Q: What does RPBE//r2SCAN+rVV10 give for the reaction Cl* + H* → HCl(g) (recombinative desorption) at neighbouring atoms of two dimers in one row (Ge-Cl and Ge-H) on otherwise clean Si(001)-2×1, with its top two layers of Ge (2.36 nm² simulation cell) (remark: r2SCAN+rVV10 missed its lab check on barriers; a state with two lone dangling bonds may have a lower, spin-polarized form)?
A: The Ea is 1.07 eV and the energetic span of the reaction path, desorption included (largest rise from any state to a later one) is 1.07 eV.

Q: What does rev-vdW-DF2//r2SCAN+rVV10 give for the etch step (*N)2(*NH)Si(OH) + HCl(g) → (*N)(*NH)SiCl(OH) + *NH (HCl breaking the Si-N back bond (to *N)) on β-Si3N4(0001) with 6.0 OH and 6.0 NH per nm² (1.50 nm² cell) (remark: r2SCAN+rVV10 missed its lab check on barriers; the surface is metastable, as it has a lower form)?
A: The forward barrier from the adsorbed state is 2.91 eV, the transition-state energy relative to the separated reactants is 2.58 eV and the reverse barrier from an intermediate is 2.38 eV.